Zn on B's site in free-standing monolayer h-BN | HSE06 (remark: such values missed their lab check) | (+/0) defect level above the top of the valence band -0.22 eV | ε(+1/0) − E_vac -6.79 eV | (0/−) defect level above the top of the valence band 1.85 eV | ε(0/-1) − E_vac -4.72 eV
wurtzite GaN co-doped with Mg (8.33% of cation sites) and Zr (8.33% of cation sites), (0001) film at +2% biaxial strain, one quasi-random Ga40Mg4Zr4N48 cell, single domain | r²SCAN (remark: not checked against measurements) | e33 1.51 C/m² | e31 -0.28 C/m² | e15 -0.17 C/m² | e31,f -0.79 C/m²
short-circuited Pt(110)/Hf0.5Zr0.5O2(001)/Pt(110) capacitor with a polar Pca2_1 film, 8 cation planes thick, ordered alloy, fcc Pt strained to fit the film, abrupt single-domain model, polarization counted from cubic fluorite, polarized from bottom to top, with one O moved from the film's outermost layer into the electrode at the bottom interface, one per 79 Å², neutral cell | LDA on r²SCAN+rVV10 geometries (remark: not checked against measurements; the electrode is strained by up to 5.7%; an electrode reconstructed; the defect is spread over several sites; an unfinished lab check has two electrodes in the wrong order) | energy to remove that O from the film and insert it into the electrode 2.47 eV
gas-phase dissociation GeF(dmamp)⁺ → GeF + dmamp⁺ (rearranged), dmamp: 1-dimethylamino-2-methyl-2-propoxo | ωB97M-V//ωB97X-D3(BJ) (remark: not checked against measurements) | fragmentation energy at 0 K 1.24 eV
α-cristobalite SiO2(101) with 4.9 OCH3 per nm², recoil ejection of H from the surface, kick along the outward normal to the H atom, which has 1 H-C bond to the surface and is outermost, 1.63 nm² cell at 0 K | r²SCAN molecular dynamics (remark: not checked against measurements) | threshold recoil energy Eth 4.83 eV | ratio of the recoil energy threshold to the removal energy with atoms held fixed 1.04
alpha-beryllia, zinc at the beryllium position (ZnBe), charge -2, no free-carrier scattering, 1e20 defects/cm³ | r²SCAN + T-matrix and Boltzmann transport (remark: this method missed its lab check on dopants that give free carriers; the defect's scattering is probably a little low) | average phonon-defect relaxation rate 1/τ at 3 THz, force-constant change only 3.8 ns⁻¹ | average phonon-defect relaxation rate 1/τ at 4 THz, force-constant change only 18 ns⁻¹ | average phonon-defect relaxation rate 1/τ at 6 THz, force-constant change only 220 ns⁻¹ | average phonon-defect relaxation rate 1/τ at 8 THz, force-constant change only 190 ns⁻¹ | average phonon-defect relaxation rate 1/τ at 12 THz, force-constant change only 190 ns⁻¹ | average phonon-defect relaxation rate 1/τ at 16 THz, force-constant change only 260 ns⁻¹
clean Ru(0001), bis(ethylcyclopentadienyl)ruthenium adsorbed on a full inhibitor layer of 1,2,4-triazole (bound by triazole → C2H3N3*; 3.8 per nm²), 1.57 nm² cell | transition-state theory on r²SCAN+rVV10 (remark: not checked against measurements; with estimated vibrations) | activation energy for molecular desorption from the Arrhenius equation at 250 °C 0.78 eV | log10 of the prefactor of molecular desorption in s⁻¹ at 250 °C 18.2 | log10 of the molecular desorption rate constant in s⁻¹ at 150 °C 9.0 | log10 of the molecular desorption rate constant in s⁻¹ at 250 °C 10.8 | log10 of the molecular desorption rate constant in s⁻¹ at 350 °C 12.0
polar orthorhombic (Pca21) HfO2 with Al on 6.25% of the cation sites and compensating vacancies on 1.56% of the O sites, stress-free, one quasi-random Hf30Al2O63 cell, single domain, axis 1 the long one and 3 along the polarization as counted from fluorite | r²SCAN (remark: not checked against measurements) | piezoelectric tensor component d33 -1.4 pm/V | piezoelectric tensor component d31 -5.6 pm/V | piezoelectric tensor component d32 -1.7 pm/V | piezoelectric tensor component d15 -6.2 pm/V | piezoelectric tensor component d24 11.3 pm/V | d33,f with in-plane substrate clamping, along c -3.17 pm/V
bare TiN(100), ordered monolayer of the phosphonic acid C6H7O3P (R-PO(OH)2 → RPO3* + H2, R = phenyl), 3.2 molecules per nm², 2 per cell | rev-vdW-DF2 (remark: this kind of calculation missed its lab check; such changes were mostly too negative) | WF shift vs. uncoated substrate 0.57 eV
GaSb (gallium(III) antimonide) (F-43m, #216), C substituting for Ga at the (110) antiphase boundary, charge +1 | HSE06 on r²SCAN geometries (VASP) (remark: not checked against measurements; the reference site may not be converged) | E_seg at the site nearest the fault plane, negative for binding -0.584 eV
bixbyite In2O3 (Ia-3), Pt on In's site, S6-symmetric In site, charge +1, no free-carrier scattering, 1e20 defects/cm³ | PBEsol (partly with r²SCAN force constants) + T-matrix and Boltzmann transport (remark: the same calculation in r2SCAN missed its lab check on dopants that give free carriers; the defect's scattering is probably a little low) | κph at 300 K for a 20 nm phonon-boundary scattering length 3.47 W/m·K | κph at 300 K for a 100 nm phonon-boundary scattering length 5.76 W/m·K | κph at 300 K for a 1000 nm phonon-boundary scattering length 9.59 W/m·K
rutile titania, defect pair of a hydrogen interstitial defect and a hydrogen interstitial defect (H_i–H_i), charge +2, C1 symmetry, local vibrational mode: the highest of 4, mainly a stretch of O-H | r²SCAN (remark: the perfect host has unstable modes in r2SCAN) | modal KE fraction on the other defect H 0.94 | mode kinetic energy fraction on O at 0.98 Å from the defect's H 0.06 | inclination to the c axis of the motion of the other atom of the defect's hydrogen pair 87 °
substrate-free Hf0.5Zr0.5O2 film 3 cation layers thick, cut parallel to the (-111) plane of the monoclinic P21/c crystal, Hf and Zr in alternate planes, bare | r²SCAN+rVV10 (remark: this method missed its lab check) | Δd_1,2/d_bulk (cation layers counted from the surface, average of both surfaces) 0.6 %
bare α-Al2O3(0001), ordered monolayer of the thiol C6H6S (R-SH → RS* + H*, R = phenyl, H* on a surface anion), 2.56 molecules per nm², 1 per cell | rev-vdW-DF2 (remark: not checked against measurements) | energy of reaction per attached molecule starting from the unfunctionalised substrate and the gas (negative if downhill) -2.19 eV | ΔE_rxn per unit area (vs uncoated surface + gas, negative if exothermic) -5.6 eV/nm²
gaseous BrF5⁻, doublet, anion of: bromine pentafluoride | ωB97X-D3(BJ) | shortest Br–F bond length (central atom to ligand) 1.856 Å | longest Br–F distance from the central atom to a ligand 2.168 Å | narrowest F–Br–F angle 89 ° | largest angle subtended at Br by two F atoms 179 °
organosilicate glass (SiCOH) with 25% of its bridges as Si-CH2-Si (Si32C16O48H32 model), one H2O molecule, at one cell's lowest site, centred 2.35 Å from the nearest atom of the undisturbed glass, closest contact H to O 2.20 Å, at rest | r²SCAN+rVV10 (remark: the glass is a bond-switching model) | guest harm. vib. freq. (7th highest, glass fixed) 150 cm-1 | guest harm. vib. freq. (8th highest, glass fixed) 80 cm-1 | guest harm. vib. freq. (9th highest, glass fixed) 60 cm-1